Simulation summary

vitreous SnO2, reaction Sn-O + HF → Sn-F + H-O of one molecule with one Sn-O bond, product structure, from one representative bond of length 2.25 Å between the attacked Sn (bound to 6 O) and the departing O (bound to 3 Sn, at 106° and 118° to the bond) by r2SCAN+rVV10 (remark: a learned potential made the glass; other bonds change too; the molecule splits at another bond first) => Bader charge of the attacked Sn 2.52 e, Bader charge of the leaving O -1.33 e, Bader charge of the molecule's F -0.78 e, Bader charge of the transferred H 0.68 e